First-principles data

bare NiSi(010), in the setting Pnma, whose b is the shortest axis versus amorphous Si3N4 with 4.3 NH2 and 4.3 NH per nm², initial uptake of MoF6 with no inhibitor, precursor at 10 Pa
functional: transition-state theory on r2SCAN+rVV10 (no better than guessing on published processes)
remark: this method missed its lab check on sticking probabilities; first steps on ideal surfaces, not a film's selectivity; one patch of a glass that a learned potential made; the slab has a lower form; this approach missed its lab check on selectivity; uptake on NiSi(010) may be too high
log10 of the uptake rate ratio, NiSi(010) versus Si₃N₄, 250 °C: 0.2
log10 of the uptake rate ratio, NiSi(010) versus Si₃N₄, 400 °C: 1.0
log10 of the uptake rate ratio, NiSi(010) versus Si₃N₄, 550 °C: 1.7